ordered Zn₀.₈Hg₀.₂O (I4/m) by MACE-MPA-0 (machine-learned potential) → single-crystal elastic constant C44 58.20 GPa, Poisson's ratio (Voigt–Reuss–Hill average) 0.365, aggregate compressional wave velocity VP 4.880 km/s, vt (polycrystal) 2.249 km/s, Debye temperature ΘD from the average sound velocity 336.8 K
ordered CaBr₃.₅Cl₀.₅ (P1) by r2SCAN+D4 (remark: doubtful: it includes the strain energy of another functional's geometry) → mixing enthalpy with respect to P-1 CaCl₄ and P-1 CaBr₄ 25.82 meV per atom